First-principles data

| formula | symmetry | system | theory | remark | isotropic hyperfine constant a(²⁵Mg) [MHz] | b(²⁵Mg) = (A∥ − a)/2 [MHz] |
|---|---|---|---|---|---|---|
| cubic magnesia | Fm$\bar{3}$m, cubic | $\mathrm{v_{Mg}}$–$\mathrm{Al_{Mg}}$ center, charge +1, spin 1, about C2v symmetry, nucleus: Mg with 6 O at 2.04 to 2.15 Å, 2.15 Å from the atom with the most spin, mean of 4 alike | HSE | the isotropic part lacks core polarization | 1.15 | -0.11 |
| α-Al2O3 | R-3c | Ga on Al's site next to Mg on Al's site, charge 0, spin 1/2, about C1 symmetry, nucleus: Mg with 6 O at 1.94 to 2.07 Å, part of the defect, 2.02 Å from the atom with the most spin | HSE | the isotropic part lacks core polarization | 2.02 | -0.34 |